Ba3HfZrTiO9 (space group P3m1), -1% biaxial strain in the (0001) plane / PET-OMat-S+D3(BJ) (machine-learned potential) / lowest q = 0 optical phonon frequency ν$_{opt}$ (minus sign if imaginary) 90.96 cm-1
tetragonal TaTi$_4$C$_5$ (space group I4/m, #87) / SCAN / calculated band gap 0.00 eV